Simulation summary

| compound | system | theory | remark | result |
|---|---|---|---|---|
| gallium zinc oxide (amorphous, 2 Ga per 1 Zn) | O atom (bonded to 3 Ga; 2.95 Å from the defect) at an O vacancy holding one H (charge -1; as H on metal; the missing O was bonded to 2 Ga and 1 Zn; nearest metals Ga at 1.8 Å, Ga at 1.9 Å, Ga at 3.1 Å, Ga at 3.1 Å and Zn at 3.3 Å) | LAK on r2SCAN geometries | such values missed their lab check; a learned potential made the glass; metals trap two of the electrons | nuclear quadrupole coupling constant C_Q of ¹⁷O 4.30 MHz |
| indium zinc oxide (amorphous, 1 In per 2 Zn) | O atom (bonded to 2 In and 2 Zn at 2.03 to 2.26 Å), defect-free, quenched sample 3 | r2SCAN with semicore states | such values missed their lab check; a learned potential made the glass; the sign means little, as η is near 1 | nuclear quadrupole coupling constant C_Q of ¹⁷O -1.91 MHz |
| amorphous In-Ga-Zn oxide (In:Ga:Zn = 1:3:2) | O atom (bonded to 2 Ga and 1 Zn; 2.56 Å from the defect) at an O vacancy with one H 3.9 Å away (charge -1; as H on metal; the missing O was bonded to 1 Ga and 3 Zn; the metals nearest to the vacant site are Ga at 1.6 Å, Zn at 1.6 Å, Ga at 2.0 Å, Ga at 3.2 Å and Ga at 3.3 Å) | HSE06 on r2SCAN geometries | such values missed their lab check; a learned potential made the glass; it may ionize in a larger cell; metals trap two of the electrons, and in HSE06 such forms are almost never as stable as charge +1 | nuclear quadrupole coupling constant C_Q of ¹⁷O 4.26 MHz |
| amorphous indium gallium zinc oxide with an atomic ratio of In:Ga:Zn = 2:3:1 | O atom (bonded to 1 In, 1 Ga and 1 Zn; 2.83 Å from the defect) at interstitial H (charge -1; as H on metal; nearest metals Ga at 1.7 Å, Zn at 1.7 Å, Ga at 2.5 Å, In at 3.5 Å and In at 3.6 Å) | HSE06 on r2SCAN geometries | such values missed their lab check; a learned potential made the glass; usually not the lowest form at this charge; includes a lasting rearrangement of the glass | nuclear quadrupole coupling constant C_Q of ¹⁷O -6.14 MHz |
| low-density non-crystalline InGaZnO4 (mass density 5.53 g/cm³) | O atom (bonded to 1 Ga and 2 Zn; 3.45 Å from the defect) at an O vacancy (charge +2; the missing O was bonded to 1 In, 1 Ga and 2 Zn; nearest metals Zn at 1.5 Å, Ga at 2.3 Å, In at 2.4 Å, Ga at 3.2 Å and Zn at 3.3 Å) | HSE06 on r2SCAN geometries | such values missed their lab check; a learned potential made the glass | nuclear quadrupole coupling constant C_Q of ¹⁷O 5.56 MHz |
| indium gallium oxide (amorphous, 2 In per 1 Ga) | O atom (bonded to 1 In and 2 Ga; 3.23 Å from the defect) at interstitial H (charge -1; as a hydroxyl; nearest metals In at 2.6 Å, In at 2.6 Å, In at 2.6 Å, Ga at 2.8 Å and In at 2.9 Å) | HSE06 on r2SCAN geometries | such values missed their lab check; a learned potential made the glass; it may ionize in a larger cell; metals trap two of the electrons, and in HSE06 such forms are almost never as stable as charge +1 | nuclear quadrupole coupling constant C_Q of ¹⁷O 5.13 MHz |
| amorphous In-Ga oxide (In:Ga = 1:2) | O atom (bonded to 2 In and 1 Ga; 3.37 Å from the defect) at an O vacancy holding one H (charge -1; as H on metal; the missing O was bonded to 2 In and 2 Ga; nearest metals In at 1.8 Å, Ga at 2.0 Å, In at 2.1 Å, Ga at 2.5 Å and Ga at 3.7 Å) | DFT-r2SCAN | such values missed their lab check; a learned potential made the glass; metals trap two of the electrons, and in HSE06 such forms are almost never as stable as charge +1 | nuclear quadrupole coupling constant C_Q of ¹⁷O 4.42 MHz; η_Q 0.26 |
| amorphous indium gallium zinc oxide with an atomic ratio of In:Ga:Zn = 2:1:2 | O atom (bonded to 1 In, 1 Ga and 2 Zn; 3.20 Å from the defect) at an O vacancy (charge 0; the missing O was bonded to 2 Ga and 1 Zn; nearest metals Ga at 1.3 Å, Zn at 1.9 Å, Ga at 2.7 Å, Zn at 2.8 Å and In at 3.4 Å) | HSE06 on r2SCAN geometries | such values missed their lab check; a learned potential made the glass; includes a lasting rearrangement of the glass; the sign means little, as η is near 1 | nuclear quadrupole coupling constant C_Q of ¹⁷O -2.57 MHz |
| amorphous Ga-Zn oxide (Ga:Zn = 1:2) | O atom (bonded to 1 Ga and 3 Zn at 1.85 to 2.31 Å), defect-free, quenched sample 3 | LAK on r2SCAN geometries | such values missed their lab check; a learned potential made the glass | nuclear quadrupole coupling constant C_Q of ¹⁷O -3.43 MHz |
| gallium zinc oxide (amorphous, 1 Ga per 1 Zn) | O atom (bonded to 1 Ga and 2 Zn; 3.52 Å from the defect) at an O vacancy (charge 0; the missing O was bonded to 2 Ga and 1 Zn; nearest metals Ga at 1.4 Å, Zn at 1.9 Å, Ga at 2.0 Å, Ga at 3.3 Å and Ga at 3.4 Å) | HSE06 on r2SCAN geometries | such values missed their lab check; a learned potential made the glass | nuclear quadrupole coupling constant C_Q of ¹⁷O 5.38 MHz |
| amorphous indium gallium zinc oxide with an atomic ratio of In:Ga:Zn = 1:2:1 | O atom (bonded to 1 In and 2 Zn; to 1 In, 1 Ga and 2 Zn without the defect; 2.49 Å from the defect) at an O vacancy with two H 2.2 and 4.7 Å away (charge +2; as one H on metal and a hydroxyl; the missing O was bonded to 2 In, 1 Ga and 1 Zn; the metals nearest to the vacant site are Zn at 2.0 Å, Ga at 2.1 Å, In at 2.5 Å, In at 2.9 Å and Ga at 3.2 Å) | HSE06 on r2SCAN geometries | such values missed their lab check; a learned potential made the glass | nuclear quadrupole coupling constant C_Q of ¹⁷O 5.15 MHz |
| amorphous indium gallium zinc oxide with an atomic ratio of In:Ga:Zn = 3:2:1 | O atom (bonded to 2 In and 1 Ga; 3.07 Å from the defect) at an O vacancy (charge +2; the missing O was bonded to 3 In and 1 Zn; nearest metals In at 2.3 Å, In at 2.3 Å, Zn at 2.5 Å, In at 2.5 Å and Ga at 3.4 Å) | LAK on r2SCAN geometries | such values missed their lab check; a learned potential made the glass; includes a lasting rearrangement of the glass | nuclear quadrupole coupling constant C_Q of ¹⁷O 4.66 MHz |
| indium zinc oxide (amorphous, 1 In per 5 Zn) | O atom (bonded to 2 In and 2 Zn; to 2 In and 1 Zn without the defect; 3.75 Å from the defect) at interstitial H (charge +1; as a hydroxyl; nearest metals Zn at 2.4 Å, Zn at 2.4 Å, Zn at 2.5 Å, In at 2.7 Å and Zn at 2.7 Å) | LAK on r2SCAN geometries | such values missed their lab check; a learned potential made the glass | nuclear quadrupole coupling constant C_Q of ¹⁷O -3.01 MHz |
| indium gallium oxide (amorphous, 1 In per 5 Ga) | O atom (bonded to 2 Ga; to 3 Ga without the defect; 3.04 Å from the defect) at interstitial H (charge +1; as a hydroxyl; nearest metals Ga at 2.3 Å, Ga at 2.5 Å, Ga at 2.5 Å, Ga at 2.7 Å and Ga at 3.2 Å) | HSE06 on r2SCAN geometries | such values missed their lab check; a learned potential made the glass | nuclear quadrupole coupling constant C_Q of ¹⁷O -5.90 MHz |
| gallium zinc oxide (amorphous, 1 Ga per 5 Zn) | O atom (bonded to 4 Zn; 2.41 Å from the defect) at an O vacancy (charge 0; the missing O was bonded to 1 Ga and 3 Zn; nearest metals Ga at 1.5 Å, Zn at 1.6 Å, Zn at 2.7 Å, Zn at 2.8 Å and Zn at 3.1 Å) | LAK on r2SCAN geometries | such values missed their lab check; a learned potential made the glass | nuclear quadrupole coupling constant C_Q of ¹⁷O -3.07 MHz |
| amorphous In-Ga oxide (In:Ga = 3:1) | O atom (bonded to 2 In and 2 Ga at 1.84 to 2.43 Å), defect-free, quenched sample 7 | r2SCAN with semicore states | such values missed their lab check; a learned potential made the glass | nuclear quadrupole coupling constant C_Q of ¹⁷O -3.77 MHz |